Computed values

| compound | system | method | remark | initial-state O 1s core-level shift (CLS) from the mean O binding energy in the defect-free film [eV] | initial-state O 1s core-level binding energy shift relative to the same atom in the defect-free structure [eV] |
|---|---|---|---|---|---|
| amorphous In-Ga oxide (In:Ga = 2:1) | O atom (bonded to 2 In and 2 Ga; 3.01 Å from the defect) at interstitial H (charge -1; as a hydroxyl; nearest metals Ga at 2.4 Å, In at 2.5 Å, In at 2.7 Å, In at 2.7 Å and In at 2.8 Å) | DFT-r2SCAN | not checked against measurements; a learned potential made the glass; metals trap two of the electrons, and in HSE06 such forms are almost never as stable as charge +1; without the cell's charged background, about 0.2 eV higher per unit of positive charge; with the core hole its sign may differ | 0.74 | 0.34 |